First-principles data

Calculations on Fm-3m YSb(100) on Fm-3m KCl(100) with r2SCAN+rVV10 with HSE06 band edges (remark: this method failed a lab check: a barrier's change between two metals on one substrate) yield a Schottky barrier to the conduction band of 1.19 eV and a Schottky barrier to the valence band of 5.40 eV.
With r²SCAN, we obtain for Se in Cu at 550 K a ΔG_seg (bulk → GB) of -0.832 eV, a minimum segregation energy of -1.11 eV and a ΔV per solute atom of 7.65 Å³.
Calculations on triclinic In₄BrF₃ (space group #1) with r2SCAN+rVV10 yield a net magnetization of 0.0 μB/atom.
With r2SCAN+rVV10, we obtain for the cubic NaBr(100)/hexagonal CdS(101̄0) interface a work of separation (WoS) of 0.295 J m⁻², a shortest film–substrate distance of 2.80 Å and an interfacial dipole of -0.751 eV.
Calculations on the interface between amorphous Si₀.₅Y₀.₅O₁.₂₇N₀.₃₂ and 4H-SiC with r²SCAN (remark: a learned potential made the glass) yield an insulator density of 3.88 g/cm³ and an insulator's high-frequency relative permittivity ε∞ of 3.31.
With r2SCAN+rVV10, we obtain for the orthorhombic YGe(001)/antifluorite K₂Te(110) interface (remark: this method failed a lab check: work of separation) a work of separation (WoS) of 0.634 J m⁻².
With HSE06, we obtain for trigonal Sr₂La₁₀Ga₁₀HfSiO₃₆ (space group #143) a calculated band-gap energy (incl. SOC) of 5.43 eV.
With r2SCAN+rVV10, we obtain for the cubic NaCl(100)/orthorhombic CaZrO₃(001) interface, fit 2 a work of separation (WoS) of 0.474 J m⁻², a shortest film–substrate distance of 2.35 Å and an interfacial dipole of -0.0767 eV.
Calculations on PbTiO3/CaHf0.25Sn0.75O3 on GdScO3(001) with a dielectric-dependent hybrid+SOC yield a VBO (first layer relative to the second layer) of 1.83 eV, a calculated energy gap of the first layer of 2.42 eV and a calculated energy gap of the second layer of 5.70 eV.
Calculations on ScAlO₃ perovskite (space group #62) with r²SCAN yield a bulk modulus B of 229 GPa. In the lab, it shows a bulk modulus of 218 GPa (orthorhombic perovskite, 298 K).
Calculations on In0.5625Ga0.4375As0.875P0.125/In0.375Al0.625As on InP(001) with HSE06+SOC yield a CBO (second layer relative to the first layer) of 0.654 eV, a VBO (first layer relative to the second layer) of 0.249 eV, a calculated energy gap of the first layer of 0.707 eV and a calculated energy gap of the second layer of 1.61 eV.
With r2SCAN+rVV10 with HSE06 band edges, we obtain for cubic SrF₂(110) grown on orthorhombic Pb₂OClF(001) a VBO (film relative to the substrate) of -2.05 eV and a CBO (film relative to the substrate) of 3.68 eV.
Calculations on Sc5Ti6B10C6 (space group P-3m1) with r2SCAN+rVV10 yield a modulus of rigidity of 199 GPa and a tensile modulus of 460 GPa.
Calculations on orthorhombic Ti₅Re₂B₆ (space group #65) with r²SCAN yield a density ρ of 8.21 g/cm³, a decomposition energy ΔEd (compound minus competing phases) of 37 meV/atom, an atomization energy per atom of 6.74 eV/atom and a N(EF) of 0.31 per eV per atom.
With PBEsol, we obtain for Y3NiRh2Al3 (space group P-62m) a density ρ of 6.21 g/cm³, a decomposition energy ΔEd (compound minus competing phases) of 15 meV/atom and a N(EF) of 0.63 per eV per atom.
With r2SCAN with HSE06 band edges, we obtain for Pt3Be on amorphous ZrO2 (remark: a learned potential made the glass; doubtful) a Schottky barrier to the valence band of 2.95 eV.